{"formula": "La2ScZrO", "sg": "P4/mmm, no. 123", "xc": "DFT-r2SCAN", "bulk modulus B [GPa]": 66}
{"formula": "MnCo2ZnC", "sg": "P4/mmm", "xc": "DFT-r2SCAN", "Mn 3d PDOS at E_F (states/eV/Mn atom)": 0.63, "Co 3d PDOS at E_F (states/eV/Co atom)": 1.01, "Zn 3d PDOS at E_F (states/eV/Zn atom)": 0.019, "C 2p PDOS at E_F (states/eV/C atom)": 0.27}
{"formula": "Y3Ni4Zn7", "sg": "C2/m, no. 12", "xc": "DFT-r2SCAN", "unscreened free-carrier plasma energy ħω_p [eV]": 3.69, "minimum unscreened plasma energy over polarizations [eV]": 2.87, "lowest plasmon frequency [eV]": 13.41, "quasi-static Q_LSPR (−ε_1/ε_2) at 633 nm": 0.37, "absorptance averaged over the solar spectrum in the opaque limit [%]": 35, "fraction of daylight transmitted by a 10-nm-thick film [%]": 24}
{"formula": "Ba2Cu(AsO4)2", "sg": "C2/m, no. 12", "xc": "DFT-HSE06", "theoretical direct gap E_g^dir [eV]": 4.27}